Within WC, a neutral Pt vacancy (site 3 of 3) in La₂Pt₄ZnGa₃ (#115) (relative to the pure elements, supercell of 30 atoms) (remark: doubtful: it includes the strain energy of another functional's geometry) is found to have a formation energy of 2.31 eV.

Within r2SCAN+rVV10, a neutral Mo vacancy in SnMoSe₄ (#8) (relative to the pure elements, supercell of 36 atoms) is found to have a formation energy of 2.48 eV.

A neutral B interstitial in Ca3Mg2Ag (C2/m) (36-atom cell, from the pure elements) was studied in r²SCAN, where its formation energy equals 1.19 eV.

Within MACE-MPA-0 (machine-learned potential), a neutral S vacancy (site 8 of 10) in TiSn₃NbS₁₀ (#156) (relative to the pure elements, supercell of 45 atoms) (remark: doubtful: it includes the strain energy of another functional's geometry) is found to have a formation energy of 1.33 eV.

A neutral Mg-on-Pt antisite in MgHfPt₂Bi₂ (#43) (relative to the pure elements, supercell of 24 atoms) was studied in optPBE-vdW (remark: doubtful: it includes the strain energy of another functional's geometry), where its formation energy equals 3.42 eV.

Within SOGGA, a neutral Sn vacancy (next to 2 Sn) in Sr₃AuSn₃ (#2) (relative to the pure elements, supercell of 28 atoms) (remark: doubtful: it includes the strain energy of another functional's geometry) is found to have a formation energy of 1.91 eV.

Within SevenNet-0 (machine-learned potential), neutral interstitial F in CdGa₂Se₂Te₂ (#1) (relative to the pure elements, supercell of 35 atoms) is found to have a formation energy of -2.17 eV.

Within r²SCAN, a neutral S vacancy (site 6 of 7) in Nb₂Sn₂S₇Se (#156) (relative to the pure elements, supercell of 36 atoms) (remark: doubtful: it includes the strain energy of another functional's geometry) is found to have a formation energy of 2.20 eV.

A neutral In-on-Sb antisite (site 1 of 2) in ordered InAs₀.₂₅Sb₀.₇₅ (#2) (relative to the pure elements, supercell of 32 atoms) was studied in SevenNet-l3i5 (machine-learned potential) (remark: doubtful), where its formation energy equals -0.39 eV.

A neutral Cl self-interstitial in Tl₂MnCl₂Br₄ (#139) (relative to the pure elements, supercell of 36 atoms) was studied in GGA-PBEsol (remark: doubtful: the cell's symmetry or starting geometry may have kept it from a lower structure), where its formation energy equals 1.49 eV.

A neutral N vacancy (site 2 of 3) in In₂Al₄N₃P₃ (#156) (relative to the pure elements, supercell of 48 atoms) was studied in PET-OMat-S (machine-learned potential), where its formation energy equals 1.90 eV.

A neutral Ge-on-Li antisite in LiZrCoGe (#216) (relative to the pure elements, supercell of 32 atoms) was studied in r2SCAN+rVV10, where its formation energy equals 3.05 eV.